Simulation summary

Calculations on CuAg3Cd2Ge2S2Te6 [P1] with WC (remark: doubtful: it includes the strain energy of another functional's geometry) yield an energy of mixing from Cu2CdGeSTe3 and Ag2CdGeSTe3 in the Cm structure of 2.499 meV/atom.

With GGA-PBEsol, we obtain for triclinic CuAgCdGeSTe3 [P1] an energy of mixing from Cu2CdGeSTe3 and Ag2CdGeSTe3 in the Cm structure of -1.357 meV/atom.